Simulation summary

With r2SCAN meta-GGA, we obtain for a Ga atom (bonded to 4 O; 3.36 Å from the defect) at interstitial H (charge -1; as a hydroxyl; nearest metals In at 2.6 Å, In at 2.6 Å, Ga at 2.7 Å, In at 2.7 Å and Ga at 3.0 Å) in amorphous In-Ga-Zn-O (In:Ga:Zn = 3:2:1) (remark: such values missed their lab check; a learned potential made the glass; it may ionize in a larger cell; metals trap two of the electrons, and in HSE06 such forms are almost never as stable as charge +1) a C_Q (e²qQ/h) of ⁷¹Ga of 22.3 MHz and an asymmetry ηQ of the quadrupole coupling tensor of 0.79.
Calculations on a Ga atom (bonded to 5 O; 2.43 Å from the defect) at interstitial H (charge +1; as a hydroxyl; nearest metals Ga at 2.4 Å, Ga at 2.4 Å, Ga at 2.4 Å, In at 2.8 Å and In at 2.9 Å) in amorphous In-Ga oxide (In:Ga = 2:1) with r2SCAN meta-GGA (remark: such values missed their lab check; a learned potential made the glass) yield a C_Q (e²qQ/h) of ⁷¹Ga of 30.9 MHz and an asymmetry ηQ of the quadrupole coupling tensor of 0.62.
Calculations on a Ga atom (bonded to 4 O at 1.81 to 1.92 Å) (the 5th highest in coupling of 6 such) in amorphous Ga-Zn-O with Ga:Zn = 1:1 (defect-free quenched configuration #3) with LAK on r²SCAN geometries (remark: such values missed their lab check; a learned potential made the glass) yield a C_Q (e²qQ/h) of ⁷¹Ga of -16.3 MHz.
Calculations on a Ga atom (bonded to 5 O; 3.29 Å from the defect) at an O vacancy holding one H (charge -1; as H on metal; the missing O was bonded to 1 In and 2 Ga; nearest metals Ga at 1.7 Å, Ga at 1.9 Å, In at 2.2 Å, In at 3.2 Å and Ga at 3.5 Å) in amorphous In-Ga-O with In:Ga = 1:2 with HSE06 on r²SCAN geometries (remark: such values missed their lab check; a learned potential made the glass; the structure isn't a minimum in HSE06; metals trap two of the electrons, and in HSE06 such forms are almost never as stable as charge +1) yield a C_Q (e²qQ/h) of ⁷¹Ga of 11.1 MHz.
Calculations on a Ga atom (bonded to 4 O; 2.84 Å from the defect) at interstitial H (charge -1; as a hydroxyl; nearest metals Ga at 2.4 Å, Ga at 2.6 Å, Zn at 2.7 Å, Ga at 2.8 Å and In at 3.0 Å) in amorphous In-Ga-Zn oxide (In:Ga:Zn = 1:4:1) with HSE06 on r²SCAN geometries (remark: such values missed their lab check; a learned potential made the glass; it may ionize in a larger cell; metals trap two of the electrons, and in HSE06 such forms are almost never as stable as charge +1) yield a C_Q (e²qQ/h) of ⁷¹Ga of -7.6 MHz.
Calculations on a Ga atom (bonded to 4 O; 3.54 Å from the defect) at interstitial H (charge -1; as H on metal; nearest metals Ga at 1.6 Å, Zn at 2.2 Å, Zn at 2.8 Å, Ga at 2.9 Å and Ga at 3.0 Å) in amorphous Ga-Zn oxide (Ga:Zn = 5:1) with HSE06 on r²SCAN geometries (remark: such values missed their lab check; a learned potential made the glass; usually not the lowest form at this charge; the sign means little, as η is near 1) yield a C_Q (e²qQ/h) of ⁷¹Ga of 18.6 MHz.
With r2SCAN meta-GGA, we obtain for a Ga atom (bonded to 4 O; 2.92 Å from the defect) at interstitial H (charge -1; as H on metal; nearest metals Zn at 1.6 Å, Zn at 1.7 Å, Zn at 2.3 Å, Zn at 2.5 Å and Ga at 2.9 Å) in amorphous Ga-Zn oxide (Ga:Zn = 1:2) (remark: such values missed their lab check; a learned potential made the glass; usually not the lowest form at this charge) a C_Q (e²qQ/h) of ⁷¹Ga of 15.5 MHz and an asymmetry ηQ of the quadrupole coupling tensor of 0.82.
Calculations on a Ga atom (bonded to 4 O; 3.23 Å from the defect) at an O vacancy (charge +2; the missing O was bonded to 2 Ga and 2 Zn; nearest metals Ga at 2.2 Å, Zn at 2.4 Å, Ga at 2.4 Å, Zn at 2.7 Å and Zn at 2.8 Å) in amorphous Ga-Zn-O with Ga:Zn = 2:1 with HSE06 on r²SCAN geometries (remark: such values missed their lab check; a learned potential made the glass) yield a C_Q (e²qQ/h) of ⁷¹Ga of 17.5 MHz.